Simulation summary

Task: estimate the r2SCAN+rVV10, harmonic result for tetragonal Ba8P5H (I-4) (element: H).
Answer: one-dimensional root-mean-square displacement of hydrogen at 298 K from r2SCAN 0.418 Å